Calculated properties

gamma-LiAlO2, neutral H_i defect, 32 atoms per supercell, pure elements as reference by PET-OMat-S+D3(BJ) (machine-learned potential) -> E_f 2.40 eV
TaW7N8 (Pm), neutral V_W defect (site 2 of 7), 32 atoms per supercell, pure elements as reference by DFT (LDA) (remark: doubtful: it includes the strain energy of another functional's geometry) -> E_f -1.44 eV
RuIrO4 (P-421m), neutral O vacancy (next to 2 Ir and 1 Ru), 24-atom cell, from the pure elements by DFT (PBEsol) -> E_f 3.58 eV
ZrTiN2 (P4/mmm), neutral O_i defect, 32 atoms per supercell, pure elements as reference by MACE-MPA-0 (machine-learned potential) -> E_f -0.53 eV
zinc blende CdSe (F-43m), neutral Se_Cd defect, 32-atom supercell, Se-rich conditions by DFT (LDA) -> E_f 1.49 eV
Hf2Ta3C5 (Immm), neutral V_Hf defect, 30 atoms per supercell, pure elements as reference by r2SCAN+SOC (remark: doubtful: it includes the strain energy of another functional's geometry) -> E_f 6.07 eV
Hf3ZrO8 (P-4m2), neutral V_O defect (site 1 of 4), 48 atoms per supercell, pure elements as reference by DFT (PBEsol) -> E_f 6.04 eV
W2IrPt (Pmm2), neutral V_Pt defect, 32 atoms per supercell, pure elements as reference by DFT (PBE) -> E_f 3.50 eV
Si3Ge2Sn (Imm2), neutral Si_Sn defect, 30 atoms per supercell, pure elements as reference by DFT (r2SCAN) (remark: doubtful: it includes the strain energy of another functional's geometry) -> E_f -0.14 eV
Cd4SSeTe2 (R3m), neutral Cd_i defect, 32 atoms per supercell, pure elements as reference by DFT (PBEsol) -> E_f 1.68 eV
Pt5Rh3 (I4/mmm), neutral O_i defect, 32-atom supercell, Pt-rich conditions by DFT (r2SCAN) -> E_f 1.16 eV
zinc blende ZnO, neutral F_i defect, 32-atom supercell, Zn-rich conditions by revPBE (remark: doubtful: it includes the strain energy of another functional's geometry) -> E_f 0.65 eV
Nb5CN4 (I4/m), neutral O_i defect, 30 atoms per supercell, pure elements as reference by DFT (PBE) (remark: doubtful: it includes the strain energy of another functional's geometry) -> E_f 1.88 eV
CsCl-type CsI (Pm-3m), neutral Cs interstitial, 32-atom cell, Cs-rich by PW91 (remark: doubtful: it includes the strain energy of another functional's geometry) -> E_f 2.27 eV
Cd3HgS4 (P3m1), neutral V_Cd defect (site 2 of 3), 32 atoms per supercell, pure elements as reference by MACE-MPA-0 (machine-learned potential) -> E_f 2.98 eV
GeBi4Te7 (P-3m1), neutral Ge_i defect, 36 atoms per supercell, pure elements as reference by rev-vdW-DF2 (remark: doubtful) -> E_f 1.90 eV